Calculated properties

Task: estimate the HSE06 result for a C vacancy close to the SiO2/4H-SiC interface, SiO2 covering both polar faces of the 4H-SiC (0.6 Å into the 4H-SiC from interface 2, the C face, (000-1), of 4H-SiC against SiO2, at a site bonded to 4 Si) (remark: one site in one model; this method missed its lab check).
Answer: effective correlation energy U_eff at charge state -1 0.23 eV